{"formula": "Tb2O2Te (101) deposited on P (010)", "xc": "r2SCAN+rVV10 with HSE06 band edges", "remark": "4f levels left out", "valence band offset Ev(Tb2O2Te) − Ev(P) [eV]": 0.222, "conduction band offset Ec(Tb2O2Te) − Ec(P) [eV]": 1.59}
{"formula": "Na2PtO2 (011) deposited on Cu2HgSiTe4 (103)", "xc": "r2SCAN+rVV10 with HSE06 band edges", "valence band offset Ev(Na2PtO2) − Ev(Cu2HgSiTe4) [eV]": -0.0738, "conduction band offset Ec(Na2PtO2) − Ec(Cu2HgSiTe4) [eV]": 2.42}
{"formula": "Ca2SiO4 (100) deposited on GaAs (110)", "xc": "r2SCAN+rVV10 with HSE06 band edges", "valence band offset Ev(Ca2SiO4) − Ev(GaAs) [eV]": -2.04, "conduction band offset Ec(Ca2SiO4) − Ec(GaAs) [eV]": 2.59}
{"formula": "C2/c ZnSiO3(100) on R-3c Al2O3(01-12)", "xc": "r2SCAN+rVV10 with HSE06 band edges", "valence band offset Ev(ZnSiO3) − Ev(Al2O3) [eV]": -1.20, "conduction band offset Ec(ZnSiO3) − Ec(Al2O3) [eV]": -3.85}
{"formula": "Ca2SnO4 (010) deposited on Ta2O5 (100)", "xc": "r2SCAN+rVV10 with HSE06 band edges", "valence band offset Ev(Ca2SnO4) − Ev(Ta2O5) [eV]": -0.133, "conduction band offset Ec(Ca2SnO4) − Ec(Ta2O5) [eV]": -0.345}
{"formula": "MoO3 (100) deposited on Si (110)", "xc": "r2SCAN+rVV10 with HSE06 band edges", "valence band offset Ev(MoO3) − Ev(Si) [eV]": -2.47, "conduction band offset Ec(MoO3) − Ec(Si) [eV]": -0.380}
{"formula": "RbCl (110) deposited on Si (110), lattice match 2", "xc": "r2SCAN+rVV10 with HSE06 band edges", "valence band offset Ev(RbCl) − Ev(Si) [eV]": -4.02, "conduction band offset Ec(RbCl) − Ec(Si) [eV]": 1.16}
{"formula": "RbCl (110) deposited on InSb (110), lattice match 2", "xc": "r2SCAN+rVV10 with HSE06 band edges", "valence band offset Ev(RbCl) − Ev(InSb) [eV]": -3.93, "conduction band offset Ec(RbCl) − Ec(InSb) [eV]": 2.27}
{"formula": "SrS (100) deposited on SrSe (100)", "xc": "r2SCAN+rVV10 with HSE06 band edges", "valence band offset Ev(SrS) − Ev(SrSe) [eV]": -0.781, "conduction band offset Ec(SrS) − Ec(SrSe) [eV]": -0.304}
{"formula": "Ia-3 Y2O3(110) on Fm-3m SrS(100)", "xc": "r2SCAN+rVV10 with HSE06 band edges", "valence band offset Ev(Y2O3) − Ev(SrS) [eV]": -1.50, "conduction band offset Ec(Y2O3) − Ec(SrS) [eV]": 0.763}
{"formula": "Cmcm MgTi2O5(001) on R-3m KNdS2(0001)", "xc": "r2SCAN+rVV10 with HSE06 band edges", "remark": "4f levels left out", "valence band offset Ev(MgTi2O5) − Ev(KNdS2) [eV]": -3.50, "conduction band offset Ec(MgTi2O5) − Ec(KNdS2) [eV]": -2.12}
{"formula": "Si (110) deposited on Th3Sb4 (110)", "xc": "r2SCAN+rVV10 with HSE06 band edges", "valence band offset Ev(Si) − Ev(Th3Sb4) [eV]": -0.254, "conduction band offset Ec(Si) − Ec(Th3Sb4) [eV]": 0.727}
{"formula": "I-42d ZnSiAs2(100) on Cmcm InPO4(011)", "xc": "r2SCAN+rVV10 with HSE06 band edges", "valence band offset Ev(ZnSiAs2) − Ev(InPO4) [eV]": 3.33, "conduction band offset Ec(ZnSiAs2) − Ec(InPO4) [eV]": 0.496}
{"formula": "MgWO4 (010) deposited on trigonal SiO2 (01-11)", "xc": "r2SCAN+rVV10 with HSE06 band edges", "valence band offset Ev(MgWO4) − Ev(SiO2) [eV]": 0.502, "conduction band offset Ec(MgWO4) − Ec(SiO2) [eV]": -2.55}
{"formula": "R-3m AgScO2(01-12) on P42/mnm SnO2(100), fit 3", "xc": "r2SCAN+rVV10 with HSE06 band edges", "valence band offset Ev(AgScO2) − Ev(SnO2) [eV]": 1.34, "conduction band offset Ec(AgScO2) − Ec(SnO2) [eV]": 2.01}
{"formula": "MnTe (10-10) deposited on NaYS2 (0001)", "xc": "r2SCAN+rVV10 with HSE06 band edges", "valence band offset Ev(MnTe) − Ev(NaYS2) [eV]": -0.512, "conduction band offset Ec(MnTe) − Ec(NaYS2) [eV]": -2.63}
{"formula": "Ca2SnO4 (101) deposited on orthorhombic BaTiO3 (010)", "xc": "r2SCAN+rVV10 with HSE06 band edges", "valence band offset Ev(Ca2SnO4) − Ev(BaTiO3) [eV]": 0.0401, "conduction band offset Ec(Ca2SnO4) − Ec(BaTiO3) [eV]": 0.999}
{"formula": "HgCdTe2 (100) [zincblende (110)] deposited on Ba2CaWO6 (112)", "xc": "r2SCAN+rVV10 with HSE06 band edges", "valence band offset Ev(HgCdTe2) − Ev(Ba2CaWO6) [eV]": 2.77, "conduction band offset Ec(HgCdTe2) − Ec(Ba2CaWO6) [eV]": -1.04}
{"formula": "Te2O5 (001) deposited on trigonal La2O3 (0001)", "xc": "r2SCAN+rVV10 with HSE06 band edges", "valence band offset Ev(Te2O5) − Ev(La2O3) [eV]": -1.13, "conduction band offset Ec(Te2O5) − Ec(La2O3) [eV]": -3.07}
{"formula": "La2Zr2O7 (110) deposited on PrAlO3 (10-14)", "xc": "r2SCAN+rVV10 with HSE06 band edges", "remark": "4f levels left out", "valence band offset Ev(La2Zr2O7) − Ev(PrAlO3) [eV]": 0.534, "conduction band offset Ec(La2Zr2O7) − Ec(PrAlO3) [eV]": 0.636}
{"formula": "RuSb2 (101) deposited on MgTe2 (110)", "xc": "r2SCAN+rVV10 with HSE06 band edges", "valence band offset Ev(RuSb2) − Ev(MgTe2) [eV]": 0.648, "conduction band offset Ec(RuSb2) − Ec(MgTe2) [eV]": -0.573}
{"formula": "P-6m2 InSe(0001) on R-3m CdCl2(0001)", "xc": "r2SCAN+rVV10 with HSE06 band edges", "valence band offset Ev(InSe) − Ev(CdCl2) [eV]": 3.25, "conduction band offset Ec(InSe) − Ec(CdCl2) [eV]": -0.513}
{"formula": "Ba2ZrO4 (001) deposited on tetragonal BaTiO3 (100)", "xc": "r2SCAN+rVV10 with HSE06 band edges", "valence band offset Ev(Ba2ZrO4) − Ev(BaTiO3) [eV]": -0.313, "conduction band offset Ec(Ba2ZrO4) − Ec(BaTiO3) [eV]": 1.01}
{"formula": "Cs2S3 (010) deposited on Si (110), lattice match 3", "xc": "r2SCAN+rVV10 with HSE06 band edges", "valence band offset Ev(Cs2S3) − Ev(Si) [eV]": -1.14, "conduction band offset Ec(Cs2S3) − Ec(Si) [eV]": 0.161}